Simulation summary

[DD-r²SCAN + one-dimensional multiphonon theory with HSE06 coupling] beta-Si3N4 [P63/m], Pd on Si's site, net spin 1 μB at charge +1 and 2 μB at charge 0 (remark: the spin is unsure; such values missed their lab check badly, and real capture can be far faster): direct MPE hole capture cross section at 300 K (initial charge 0) = 5.6e-15 cm²
[DD-r²SCAN + one-dimensional multiphonon theory with HSE06 coupling] 4H-SiC, vacancy on the C sublattice paired with Si-site Ti, on the hexagonal site of C and the quasi-cubic site of Si, net spin 1 μB at charge -1 and 0 μB at charge -2 (remark: depends on where the coupling is taken; such values missed their lab check badly, and real capture can be far faster): electron capture cross section by direct multiphonon emission at 300 K for the defect in charge state -1 = 2.6e-19 cm²
[r²SCAN + one-dimensional multiphonon theory with HSE06 coupling] baddeleyite-type HfO2, O-site C, on the O site with 4 Hf neighbours at a mean 2.20 Å, net spin 1 μB at charge +1 and 0 μB at charge 0, in a metastable form at charge +1 (remark: one charge is never the lowest (negative U); the spin is unsure; the host also self-traps holes; such values missed their lab check badly, and real capture can be far faster): direct MPE hole capture cross section at 300 K (initial charge 0) = 4.4e-19 cm²
[r²SCAN + one-dimensional multiphonon theory with HSE06 coupling] monoclinic ZrO2 [P21/c], Zr-site Mo, net spin 0 μB at charge +2 and 1 μB at charge +1 (remark: the host also self-traps holes; other routes probably dominate; depends on where the coupling is taken; such values missed their lab check badly, and real capture can be far faster): direct MPE hole capture cross section at 300 K (initial charge +1) = 1.8e-21 cm²
[HISS + one-dimensional multiphonon theory with HSE06 coupling] InGaZnO4 [P2/m], O-site Se, with its cations ordered, on the O site with 1 Ga + 3 In neighbours at a mean 2.15 Å, net spin 1 μB at charge +1 and 0 μB at charge 0, in a metastable form at charge +1 (remark: one charge is never the lowest (negative U); from an extrapolated curve; other routes probably dominate; such values missed their lab check badly, and real capture can be far faster): direct MPE hole capture cross section at 300 K (initial charge 0) = 4.5e-17 cm²
[HSE06 + one-dimensional multiphonon theory] β-Ga2O3 [C2/m], vacancy of Ga, on the Ga site with 4 O neighbours at a mean 1.84 Å, net spin 2 μB at charge -1 and 1 μB at charge -2, in a metastable form at charge -2 (remark: one charge is never the lowest (negative U); the carrier changes its orbital on the way; the host also self-traps holes; from an extrapolated curve; other routes probably dominate; such values missed their lab check badly, and real capture can be far faster): direct MPE hole capture cross section at 300 K (initial charge -2) = 1.3e-16 cm², direct MPE hole capture cross section at 150 K (initial charge -2) = 8e-17 cm², direct MPE hole capture cross section at 450 K (initial charge -2) = 2.7e-16 cm², direct multiphonon hole capture coefficient at 300 K for the defect in charge state -2 = 8e-10 cm³/s, Ea(σp) near 300 K, q = -2 before capture = 0.04 eV
[DD-r²SCAN + one-dimensional multiphonon theory with HSE06 coupling] GaN, interstitial Rh, net spin 2 μB at charge +1 and 1 μB at charge 0 (remark: one vibration describes it poorly; other routes probably dominate; such values missed their lab check badly, and real capture can be far faster): electron capture cross section by direct multiphonon emission at 300 K for the defect in charge state +1 = 3.9e-15 cm²
[r²SCAN + one-dimensional multiphonon theory with HSE06 coupling] α-quartz SiO2 [P3221], P on O's site, net spin 1 μB at charge 0 and 0 μB at charge -1 (remark: depends on where the coupling is taken; such values missed their lab check badly, and real capture can be far faster): electron capture cross section by direct multiphonon emission at 300 K for the defect in charge state 0 = 5.3e-20 cm²